Calculated properties

| compound | case | theory | remark | lower bound on log10(r_uptake on Pt(111) / r_uptake on HfO2) at 250 °C | lower bound on log10(r_uptake on Pt(111) / r_uptake on HfO2) at 400 °C | lower bound on log10(r_uptake on Pt(111) / r_uptake on HfO2) at 550 °C | maximum log10 ratio of uptake rates, Pt(111) over HfO2, at 250 °C (upper bound) | maximum log10 ratio of uptake rates, Pt(111) over HfO2, at 400 °C (upper bound) | maximum log10 ratio of uptake rates, Pt(111) over HfO2, at 550 °C (upper bound) |
|---|---|---|---|---|---|---|---|---|---|
| clean platinum (111) versus OH-terminated amorphous HfO2 (6.7 OH/nm²) | initial uptake of MoO2Cl2 after the inhibitor 3-hexyne (100 Pa; a layer with a one-molecule gap in each cell wherever it stays), precursor partial pressure 10 Pa | transition-state theory on r²SCAN+rVV10 (no better than guessing on published processes) | this method missed its lab check on sticking probabilities; first steps on ideal surfaces, not a film's selectivity; one patch of a glass that a learned potential made; the limits are for a further step that takes 1 s or no time; this approach missed its lab check on selectivity; uptake on Pt(111) is rough | -2.7 | -5.9 | -7.9 | 0.0 | 0.0 | 0.0 |